DFT results

tetragonal Br$_{2}$Cs$_{2}$ORb$_{2}$ [I4/mmm] | WC (remark: doubtful: it includes the strain energy of another functional's geometry) | formation energy referenced to the I4/mmm phases of Rb$_{4}$OBr$_{2}$ and Cs$_{4}$OBr$_{2}$ -26.36 meV atom⁻¹
CsRb3OBr2 [Immm] | hybrid DFT (HSE06) (remark: doubtful: the cell and its end members may not have kept one structure) | formation energy referenced to the I4/mmm phases of Rb$_{4}$OBr$_{2}$ and Cs$_{4}$OBr$_{2}$ 19.35 meV atom⁻¹